* Cu7GeO8 (Cm): rev-vdW-DF2 atomic volume 11 Å³/atom